First-principles data

* bare (110) face of molybdenum, reaction MoCl5 → MoCl4* + Cl* at a full inhibitor layer of butanethiol (bound by BuSH → C4H9S* + ½ H2; 5.9 per nm²), 1.54 nm² cell, gas at 10 Pa: transition-state theory on r2SCAN+rVV10 (remark: not checked against measurements; each molecule is taken to wait as the bound ion; from a constrained structure, not a true saddle; the inhibitors move aside, over an unknown barrier; the top may be a constrained point on the way into the layer; with estimated vibrations) log10 of the reverse rate constant in s⁻¹ at 400 °C 2.8
* bare (111) face of copper, reaction C5H4N* + H2 → pyridine + H* at a full inhibitor layer of pyridine (bound by pyridine → C5H4N* + ½ H2; 4.7 per nm²), 1.48 nm² cell, gas at 10 Pa: transition-state theory on r2SCAN+rVV10 (remark: this method missed its lab check on layers' densities and losses) log10 of the reverse rate constant in s⁻¹ at 250 °C 1.8, EA (Arrhenius) for volatile product desorption at 250 °C 0.58 eV, log10 of the product desorption prefactor in s⁻¹ (250 °C) 17.4, base-10 logarithm of the product desorption rate constant in s⁻¹ at 250 °C 11.7, log10 of the reactive sticking probability at 250 °C -8.6
* clean (001) surface of C54-TiSi₂, reaction [C4H9S]* + MoCl5 → Cl* + [C4H9S]MoCl4 at a full inhibitor layer of butanethiol (bound by BuSH → C4H9S* + H*; 5.1 per nm²), 1.57 nm² cell, gas at 10 Pa: transition-state theory on optB88-vdW//r2SCAN+rVV10 (remark: not checked against measurements; each molecule is taken to wait as the bound ion; from a constrained structure, not a true saddle; other bonds change too; the slab has a lower form; with estimated vibrations) log10 of the reverse rate constant in s⁻¹ at 400 °C 0.0, log10 of the reactive sticking probability at 400 °C -7.4
* bare Ru(0001), reaction RuO4 → RuO3* + O* at a full inhibitor layer of hexafluoroacetylacetone (enol) (bound by Hhfac → C5HO2F6* + ½ H2; 2.5 per nm²), 1.57 nm² cell, gas at 10 Pa: transition-state theory on rev-vdW-DF2//r2SCAN+rVV10 (remark: not checked against measurements; from a constrained structure, not a true saddle; its electronic state is in doubt; other bonds change too; the rate leaves out the wait in a deeper state, so may be far too fast; the top may be a constrained point on the way into the layer; with estimated vibrations) log10 of the reverse rate constant in s⁻¹ at 250 °C -26.0
* a-SiO₂ (4.1 OH/nm²), reaction O-H* + HfCp(NMe2)3 → O-Hf(C5H5)(NMe2)2* + HNMe2 (HfCp(NMe2)3 = (cyclopentadienyl)tris(dimethylamido)hafnium) at a full inhibitor layer of HCOOH (bound by HCOOH + OH* → CHO2* + H2O; 4.1 per nm²), less one molecule per cell,, 1.45 nm² cell, gas at 10 Pa: transition-state theory on r2SCAN+rVV10 (remark: not checked against measurements; from a constrained structure, not a true saddle; one patch of a glass that a learned potential made; other bonds change too; the slab has a lower form; with estimated vibrations) log10 of the reverse rate constant in s⁻¹ at 250 °C 10.8, log10 of the reactive sticking probability at 250 °C 0.0
* bare (110) face of tungsten, reaction WCl5 → WCl4* + Cl* at a full inhibitor layer of butanethiol (bound by BuSH → C4H9* + S* + ½ H2; 2.7 per nm²), 1.48 nm² cell, gas at 10 Pa: transition-state theory on rev-vdW-DF2//r2SCAN+rVV10 (remark: not checked against measurements; from a constrained structure, not a true saddle; the inhibitors move aside, over an unknown barrier; the rate leaves out the wait in a deeper state, so may be far too fast; the top may be a constrained point on the way into the layer; with estimated vibrations) log10 of the reverse rate constant in s⁻¹ at 400 °C 1.5
* amorphous Si₃N₄ film surface with NH₂ and NH site densities of 4.3 and 4.3 nm⁻², respectively, reaction N-H* + MoCl5 → N-MoCl4* + HCl at a full inhibitor layer of acetic acid (bound by AcOH + NH2* → C2H3O2* + NH3; 4.3 per nm²), 1.16 nm² cell, gas at 10 Pa: transition-state theory on HSE06-D3(BJ)//r2SCAN+rVV10 (remark: not checked against measurements; a higher saddle may lie on the way; from a constrained structure, not a true saddle; its edge-sharing tetrahedra may be unusually reactive; one patch of a glass that a learned potential made; the by-product is still bonded; the slab has a lower form; with estimated vibrations) log10 of the reverse rate constant in s⁻¹ at 400 °C 9.3
* Cu₂O(100) surface bearing 5.6 bridging OH groups per nm², representing the native oxide of copper, reaction O-H* + Ru(cymene)(chd) → O-Ru(cymene)(chd·H)* (Ru(cymene)(chd) = (1,3-cyclohexadiene)(p-cymene)ruthenium), 1.43 nm² cell, gas at 10 Pa: transition-state theory on HSE06-D3(BJ)//r2SCAN+rVV10 (remark: r2SCAN+rVV10 missed its lab check on sticking probabilities; a lower path may exist) log10 of the reverse rate constant in s⁻¹ at 250 °C 7.7
* a-HfO₂ (6.7 OH/nm²), reaction [C6H6N]* + MoCl5 → Cl* + [C6H6N]MoCl4 at a full inhibitor layer of aniline (bound by aniline + OH* → C6H6N* + H2O; 4.2 per nm²), 1.19 nm² cell, gas at 10 Pa: transition-state theory on rev-vdW-DF2//r2SCAN+rVV10 (remark: not checked against measurements; from a constrained structure, not a true saddle; one patch of a glass that a learned potential made; with estimated vibrations) log10 of the reverse rate constant in s⁻¹ at 400 °C -3.5, log10 of the reactive sticking probability at 400 °C -10.4
* TiN(111), with a full layer of O in the places of the next N, and H on one O in three, reaction O-H* + MoOCl4 → O-MoOCl3* + HCl, 0.93 nm² cell, gas at 10 Pa: transition-state theory on r2SCAN+rVV10 (remark: this method missed its lab check on sticking probabilities; a lower path may exist; with estimated vibrations) log10 of the reverse rate constant in s⁻¹ at 250 °C 10.6, log10 of the reactive sticking probability at 250 °C 0.0
* a-Al₂O₃ (F coverage: 7.2 nm⁻²), reaction F* + aniline → NHPh* + HF, 1.11 nm² cell, gas at 10 Pa: transition-state theory on optB88-vdW//r2SCAN+rVV10 (remark: r2SCAN+rVV10 missed its lab check on sticking probabilities; one patch of a glass that a learned potential made; the slab has a lower form) log10 of the reverse rate constant in s⁻¹ at 250 °C 12.0, log10 of the reactive sticking probability at 250 °C -7.8
* a-Ta₂O₅ (4.7 OH/nm²), reaction [C2H5O]* + MoCl5 → Cl* + [C2H5O]MoCl4 at a full inhibitor layer of ethanol (bound by EtOH + OH* → C2H5O* + H2O; 4.7 per nm²), 1.27 nm² cell, gas at 10 Pa: transition-state theory on HSE06-D3(BJ)//r2SCAN+rVV10 (remark: not checked against measurements; a higher saddle may lie on the way; from a constrained structure, not a true saddle; in the adsorbed product the ligand only bridges to the surface; one patch of a glass that a learned potential made; the products lie above the transition state; the slab has a lower form; the top may be a constrained point on the way into the layer; with estimated vibrations) log10 of the reverse rate constant in s⁻¹ at 400 °C 7.1